Within HSE06, on the structure from r2SCAN+rVV10, Ge4SiS6 [#9] is found to have a high-frequency dielectric constant (HSE06) of 7.06.

In the lab, AlN (P63mc) shows an electronic permittivity of 4.6. aluminium nitride (AlN) [#167] was studied in HSE06, on the structure from r2SCAN, where its high-frequency dielectric constant (HSE06) equals 3.41.

Experimentally, GaN (P63mc) has an electronic permittivity of 5.47 (wurtzite, 300 K). Within HSE06, on the structure from r2SCAN, gallium mononitride (GaN) is found to have a high-frequency dielectric constant (HSE06) of 5.13.

Na4Sr(CN2)3 [#229] was studied in HSE06, on the structure from r2SCAN, where its high-frequency dielectric constant (HSE06) equals 2.92.

Within HSE06, on the structure from r2SCAN, aeschynite-type calcium metaniobate is found to have a high-frequency dielectric constant (HSE06) of 4.63.

VTcTe [#216] was studied in HSE06, on the structure from r2SCAN+rVV10, where its high-frequency dielectric constant (HSE06) equals 24.01.

SnO [P31c] was studied in HSE06, on the structure from r2SCAN+rVV10, where its high-frequency dielectric constant (HSE06) equals 7.07.

copper tantalum selenide (Cu3TaSe4) [#215] was studied in HSE06, on the structure from B3LYP, where its high-frequency dielectric constant (HSE06) equals 5.31.

GdAuO3 [#57] was studied in HSE06, on the structure from r2SCAN, where its high-frequency dielectric constant (HSE06) equals 4.92.

TiVO3 [#161] was studied in HSE06, on the structure from r2SCAN+U, where its high-frequency dielectric constant (HSE06) equals 9.46.

As measured, GaAs (F-43m) has an electronic permittivity of 10.9 (used at 9-11 um). Within HSE06, on the structure from HSEsol, gallium monoarsenide (GaAs) is found to have a high-frequency dielectric constant (HSE06) of 10.60.

Cs2RbHf3Ge3SbO16 [Cm] was studied in HSE06, on the structure from r2SCANh, where its high-frequency dielectric constant (HSE06) equals 2.46.

Within HSE06, on the structure from r2SCAN, BiIn2S4 [#126] is found to have a high-frequency dielectric constant (HSE06) of 6.03.

Within HSE06, on the structure from r2SCAN+rVV10, HgAsP [R3m] is found to have a high-frequency dielectric constant (HSE06) of 13.26.

sodium holmium tetrafluoride (NaHoF4) [#125] was studied in HSE06, on the structure from r2SCAN0, where its high-frequency dielectric constant (HSE06) equals 2.11.

Within HSE06, on the structure from r2SCAN, pyrochlore gadolinium stannate is found to have a high-frequency dielectric constant (HSE06) of 3.94.

Sr2B6O11 [#2] was studied in HSE06, on the structure from r2SCAN+rVV10, where its high-frequency dielectric constant (HSE06) equals 2.40.

InSbTe3 [#160] was studied in HSE06, on the structure from r2SCAN+rVV10, where its high-frequency dielectric constant (HSE06) equals 21.50.

Within HSE06, on the structure from r2SCAN, SrHg3B4O10 [P1] is found to have a high-frequency dielectric constant (HSE06) of 3.10.

TiGeO4 [#65] was studied in HSE06, on the structure from r2SCAN, where its high-frequency dielectric constant (HSE06) equals 4.88.

Within HSE06, on the structure from r2SCAN, LiBrO3 [Pnma] is found to have a high-frequency dielectric constant (HSE06) of 3.04.

Within HSE06, on the structure from r2SCAN+rVV10, HfTaONSe2 [#4] is found to have a high-frequency dielectric constant (HSE06) of 9.32.

Within HSE06, on the structure from r2SCAN+rVV10, HfNbONS2 [P21] is found to have a high-frequency dielectric constant (HSE06) of 8.65.

MnRhZr2Te2 [P-4m2] was studied in HSE06, on the structure from r2SCAN+rVV10, where its high-frequency dielectric constant (HSE06) equals 17.80.